Calculated properties

Q: What does WC give for C16 Zr2Ni?
A: The density of states N(E) averaged over approximately EF ± 0.4 eV is 1.187 states/eV per atom.

Q: What does r²SCAN+rVV10 give for the (100) face of TiAl [P4/nmm, #129] (d_slab = 8.4 Å)?
A: The electron work function is 3.9 eV.

Task: estimate the HSE06 hybrid DFT result for the (110) face of zinc-blende CdO (d_slab = 14.2 Å).
Answer: calculated E_gap 1.3 eV
In the lab, bulk CdO (phase not stated) shows an optical gap of 2.1 eV (table mostly from optical gaps).

Q: What does GGA-PBEsol give for a neutral Bi monovacancy (V_Bi) (site 1 of 2) in a sheet of Bi2InSbTe6 (20-atom supercell)?
A: The electron work function is 5.2 eV.

Task: estimate the r2SCAN meta-GGA result for the (110) face of α-WB (d_slab = 5.6 Å).
Answer: electron work function 4.7 eV

Q: What does GGA-PBE give for the (010) surface of TaNbAl6 [C2/m] (5.8 Å film)?
A: The mean nearest-neighbour (NN) spacing is 2.714 Å, the z_max − z_min of the slab's atomic positions is 3.904 Å and the minimum interatomic distance is 2.683 Å.

Q: What does GGA-PBE give for the (110) surface of InBi [F-43m] (4.8 Å film)?
A: The electron affinity is 3.6 eV.

Task: estimate the GGA-PBEsol result for Ta2W2Mo [Fmm2].
Answer: cell length a 3.176 Å, b-axis length 4.563 Å, c-axis lattice parameter 22.53 Å, crystal density 16.79 g/cm3, mean nearest-neighbour (NN) spacing 2.722 Å and minimum interatomic distance 2.690 Å

Task: estimate the GGA-PBEsol result for the (10-10) surface of CoAgSb2 [P-3m1] (3.5 Å film).
Answer: electron work function 4.5 eV

Task: estimate the GGA-PBEsol result for L11 NiCu [R-3m] (remark: doubtful).
Answer: density of states N(E) averaged over approximately EF ± 0.2 eV 0.815 states/eV per atom

Q: What does DFT-LDA give for BiSbSeTe2 [C2/m, #12]?
A: The formation energy per atom is -0.3 eV/atom.

Q: What does GGA-PBE give for the (111) surface of Au3Cu [Pm-3m] (6.9 Å film) (remark: doubtful: it includes the strain energy of another functional's geometry)?
A: The E_surf is 0.8 J/m².

Q: What does PET-OMAD-S (machine-learned potential) give for Sn4Ge3C [P-43m, #215]?
A: The volume is 25 Å³/atom.

Q: What does GGA-PBE give for a (010) thin film of YScInN3 (around 7 Å in thickness, indices relative to the ordered structure's axes)?
A: The calculated E_gap is 1.2 eV.

Task: estimate the MACE-MPA-0 (machine-learned potential) result for a Nb-on-vanadium substitution (Nb_V) in Fe2VN3 [P3m1, #156] (substitution level 1/4).
Answer: substitution energy 0.3 eV

Q: What does GGA-PBEsol give for a neutral O monovacancy (V_O) (next to 1 Hf and 2 Zr) in Hf2ZrTiO8 [Pm, #6] (24-atom supercell)?
A: The average outward movement of the atoms coordinating the defect site is -0.005 Å and the largest displacement magnitude among host-lattice atoms is 0.114 Å.